Calculated properties

We ran optB86b-vdW on r²SCAN geometries on Cu on Mo's site in Mo3Si (Pm-3n) (remark: not checked against measurements) and found that its solution energy of Cu relative to bulk Cu and bulk Mo is 1.89 eV. We ran harmonic transition-state theory on RPBE//rev-vdW-DF2 on the reaction Al(dmap)I* → Al(dmap)* + I* on Al-terminated Ni2Al3(10-11) (dmap: 1-dimethylamino-2-propoxide) and found that its log10 k_fwd (s⁻¹) at 200 °C is 10.0, its log10 k_fwd (s⁻¹) at 300 °C is 10.4, its log10 k_fwd (s⁻¹) at 400 °C is 10.8 and its log10 kb (s⁻¹ per site, unit coverages) at 300 °C is 8.0. We ran optB88-vdW on rev-vdW-DF2 geometries on an ordered monolayer of the thiol C6H6S (R-SH → RS* + ½ H2, R = phenyl) on clean Ti(0001) (remark: this kind of calculation missed its lab check; r2SCAN+rVV10's magnetism here may be an artefact; at one density or more, a ring has leant over, and binds through its carbons; at one density or more, without spin, though the layer may be magnetic; at one density or more, a packing with broken molecules is lower, so the layer may not last) and found that its packing density with the lowest energy per molecule among 3.37, 3.85 and 4.49 is 3.85 molecules/nm². When the reaction SiH3* → SiH2* + H* (further dissociation; following SiH3(NiPr2) → SiH3* + NiPr2*; the grafted Si is bonded to one O of the surface) on bare wurtzite ZnO(10-10) (1.34 nm² cell) is calculated with r²SCAN+rVV10, the zero-point vibrational energy correction to the barrier height is -0.01 eV and the change in the calculated reaction energy on including ZPE is -0.04 eV.